Computed values

According to the study of a defect (r2SCAN, against HSE06's band edges), a Mn interstitial in β-TaON has a defect formation enthalpy at mid-gap EF under the growth conditions most favourable to the defect of 1.47 eV and a ΔEf of the interstitial (EF at mid-gap, μ of the pure element) of 1.32 eV. At the the study of a defect (r2SCAN, against HSE06's band edges) level, Bi replacing Mg in MgZn7O8 (space group P3m1, No. 156) shows a defect formation enthalpy at mid-gap EF under the growth conditions most favourable to the defect of 0.27 eV. According to the study of a defect (r2SCAN, against HSE06's band edges), Zn on Al's site in Al17O21N3 (space group P1) has a defect formation enthalpy at mid-gap EF under the growth conditions most favourable to the defect of 0.94 eV. According to the study of a defect (r2SCAN+rVV10, against HSE06's band edges), N on S's site in Mg2CdSeS2 (space group Cmc21) has a defect formation enthalpy at mid-gap EF under the growth conditions most favourable to the defect of 2.02 eV.